| Crystal | Symmetry | Method | Remark | Energy relative to the composition-weighted average of NbN and TaN in their I41md forms [meV/atom] |
|---|---|---|---|---|
| TaNbN₂ | Pc | LDA | doubtful: it includes the strain energy of another functional's geometry | -2.683 |